First-principles data

| Formula | Space group | Theory | Lattice constant a [Å] | Lattice constant c [Å] |
|---|---|---|---|---|
| HfPd14Al | P4/mmm | DFT-r2SCAN | 5.557 | 7.814 |